According to r²SCAN molecular dynamics, the recoil ejection of O from the surface of O/Ge(100) at a coverage of 1.6 nm⁻² (substrate initially bare with p(2×2) buckled dimers) (kick along the outward normal to the O atom, which has 2 O-Ge bonds to the surface and lies 0.10 Å below the highest atom, 1.28 nm² cell at 0 K, one trajectory after a recoil of 7.325 eV) has an E⊥(O) at t = 5.93 fs of 5.81 eV, an E⊥(O) at t = 13.09 fs of 3.26 eV, an E⊥(O) at t = 22.77 fs of 1.78 eV, an E⊥(O) at t = 34.34 fs of 1.29 eV, an E⊥(O) at t = 47.28 fs of 0.99 eV and an E⊥(O) at t = 63.71 fs of 0.81 eV.

At the r²SCAN molecular dynamics level, the recoil ejection of O from the surface of fluorinated bixbyite In2O3(111), with 3.4 bridging F per nm² (kick along the outward normal to the O atom, which has 4 O-In bonds to the surface and lies 1.83 Å below the highest atom, 1.78 nm² cell at 0 K, one trajectory after a recoil of 8.18 eV) shows an E⊥(O) at t = 62.97 fs of 0.71 eV and an E⊥(O) at t = 79.06 fs of 0.56 eV.